Computed values

monoclinic MnZnMo2O8 (P2, No. 3) (superlattice with a 1 + 1 repeat) was studied in DFT (r2SCAN), where its D_calc equals 5.497 g/cc, its mean NN distance equals 1.864 Å, its a equals 4.716 Å, its b equals 5.737 Å, its lattice constant c equals 4.916 Å and its angle β between the conventional lattice vectors a and c equals 90.22 degrees.

Within DFT (r2SCAN), CoCuF4 (P-421m) (2 + 2 superlattice) is found to have a D_calc of 4.875 g/cc, a mean NN distance of 1.931 Å, an a of 4.577 Å, a lattice constant c of 6.453 Å, a mean nearest-neighbour (NN) distance of copper for a coordination number of 6 of 2.058 Å and a mean nearest-neighbour (NN) distance of cobalt for a coordination number of 6 of 1.998 Å.

monoclinic Sn2Ge2SSe3 (Pm, No. 6) (superlattice with a 2 + 2 repeat) was studied in r2SCAN+rVV10, where its D_calc equals 5.422 g/cc, its mean NN distance equals 2.581 Å, its a equals 4.572 Å, its b equals 3.913 Å, its lattice constant c equals 11.16 Å and its angle β between the conventional lattice vectors a and c equals 90.01 degrees.

Within hybrid DFT (HSE06), tetragonal Be8CoIrAl2 (P-4m2, No. 115) (superlattice with a 2 + 2 repeat) is found to have a D_calc of 5.790 g/cc, a mean NN distance of 2.223 Å, an a of 4.246 Å, a lattice constant c of 12.00 Å, a mean nearest-neighbour (NN) distance of cobalt for a coordination number of 16 of 2.502 Å and a mean nearest-neighbour (NN) distance of iridium for a coordination number of 16 of 2.530 Å.

tetragonal Ta2WFe (P4/mmm, No. 123) was studied in DFT-PBEsol, where its D_calc equals 16.32 g/cc, its mean NN distance equals 2.693 Å, its a equals 3.144 Å, its lattice constant c equals 6.193 Å and its mean nearest-neighbour (NN) distance of tungsten for a coordination number of 8 equals 2.742 Å.

Within DFT (r2SCAN), monoclinic TiGeO4 (P21, No. 4) (superlattice with a 4 + 4 repeat) is found to have a D_calc of 3.023 g/cc, a mean NN distance of 1.772 Å, an a of 5.158 Å, a b of 5.381 Å, a lattice constant c of 14.60 Å and an angle β between the conventional lattice vectors a and c of 90.15 degrees.

tetragonal ZrSnSi2O8 (I-4, No. 82) (superlattice with a 1 + 1 repeat) was studied in DFT (r2SCAN), where its D_calc equals 5.553 g/cc, its mean NN distance equals 1.730 Å, its a equals 4.705 Å, its lattice constant c equals 10.65 Å, its mean nearest-neighbour (NN) distance of zirconium for a coordination number of 8 equals 2.208 Å and its mean nearest-neighbour (NN) distance of tin for a coordination number of 8 equals 2.204 Å.

Y2CSe (R3m) was studied in hybrid DFT (HSE06), where its D_calc equals 5.560 g/cc, its mean NN distance equals 2.627 Å, its a equals 3.721 Å, its lattice constant c equals 20.09 Å and its mean nearest-neighbour (NN) distance of selenium for a coordination number of 6 equals 2.943 Å.